{"formula": "clean copper (111) surface", "case": "(ethylcyclopentadienyl)(pyrrolyl)ruthenium adsorbed on a full inhibitor layer of aniline (bound by aniline → C6H6N* + ½ H2; 5.4 per nm²), less one molecule per cell,, 1.48 nm² of surface per supercell", "xc": "r²SCAN+rVV10", "nearest-neighbor distance from the molecule's Ru to inhibitor H [angstrom]": 3.11, "elevation of the precursor's Ru above the highest non-hydrogen atom of the undisturbed layer [angstrom]": 3.4, "Q_Bader(adsorbate) [e]": 0.01}
{"formula": "Ru(0001), with a quarter layer of O in hcp hollows (2×2)", "case": "bis(ethylcyclopentadienyl)ruthenium adsorbed on a full inhibitor layer of butanethiol (bound by BuSH → C4H9S* + ½ H2; 5.7 per nm²), 1.76 nm² cell", "xc": "r²SCAN+rVV10", "nearest-neighbor distance from the molecule's Ru to inhibitor H [angstrom]": 3.13, "elevation of the precursor's Ru above the highest non-hydrogen atom of the undisturbed layer [angstrom]": 3.3, "Q_Bader(adsorbate) [e]": 0.01}